Simulation summary

r²SCAN gives the (310) surface of Bi2(SeO3)2(SeO4) (C2/c) (ending in Bi over BiO3, from the bulk band edges) an ionization energy of 6.76 eV. r2SCAN+rVV10 gives the (1 0 1) surface of orthorhombic AgInSeTe (I2$_1$2$_1$2$_1$, orthorhombic) (top layer Ag, then Se, from the bulk band edges) an ionization energy of 5.40 eV. r²SCAN gives the (1 0 1) surface of tetragonal NbP$_2$S$_8$ (P$\bar{4}$n2, tetragonal) (top layer half a plane of S, then P, from the bulk band edges) an ionization energy of 5.80 eV. r2SCAN+U gives the (0 0 1) surface of kotoite-type B$_2$Mn$_3$O$_6$ (top layer Mn, then 2 O, from the bulk band edges) an ionization energy of 4.78 eV. r²SCAN predicts that the (1 0 0) surface of cubic AlBa$_2$O$_6$Sb (Fm$\bar{3}$m, cubic) (top layer AlSbO$_4$, then Ba$_2$O$_2$, from the bulk band edges) has an ionization energy of 6.64 eV. r2SCAN+U gives the (2 0 1) surface of triclinic MoO$_6$Zr$_2$ (P$\bar{1}$, triclinic) (top layer MoO6Zr2, then MoO6Zr2, from the bulk band edges) an ionization energy of 4.16 eV. HSE gives the (1 1 $\bar{1}$) surface of monoclinic Ag$_2$CO$_3$ (P2$_1$/m, monoclinic) (top layer AgO, then C, from the bulk band edges) an ionization energy of 5.98 eV. r2SCAN+U predicts that the (0 0 1) surface of tetragonal NiO$_6$Sr$_2$W (I4/m, tetragonal) (top layer NiWO$_4$, then Sr$_2$O$_2$, from the bulk band edges) has an ionization energy of 6.38 eV. r²SCAN gives the (0 0 1) surface of M'-type DyO$_4$Ta (top layer O, then O and DyTa, from the bulk band edges) (remark: 4f levels left out) an ionization energy of 7.91 eV. r2SCAN+rVV10 gives the (0 1 1) surface of orthorhombic PS$_4$Tl$_3$ (Pnma, orthorhombic) (top layer S, then S, from the bulk band edges) an ionization energy of 5.59 eV. r²SCAN gives the (1 0 $\bar{1}$) surface of monoclinic Zr(C$_2$O$_4$)(OH)$_2$ (C2/c, monoclinic) (top layer O, then H, from the bulk band edges) an ionization energy of 7.24 eV. r²SCAN predicts that the (0001) surface of Ba3Sc4O9 (R-3) (ending in Sc over 3 O, from the bulk band edges) has an ionization energy of 2.37 eV.